First-principles data

Crystal; Symmetry; Functional; Remark; Mixing energy relative to InN and GaN in the P63mc structure [meV per atom]
InGa3N4; Cm; LDA; doubtful: it includes the strain energy of another functional's geometry; 51.21
ordered In0.75Ga0.25N; Cm, No. 8; LDA; doubtful: it includes the strain energy of another functional's geometry; 43.89